ZnIn2SeS3 (P2/m), electrons; HSE06 + spin-orbit coupling; thermoelectric power at 300 K and a carrier density of 1e+18 cm⁻³: -279 μV/K; thermoelectric power at 300 K and a carrier density of 1e+19 cm⁻³: -110 μV/K; thermoelectric power at 300 K and a carrier density of 1e+20 cm⁻³: -48 μV/K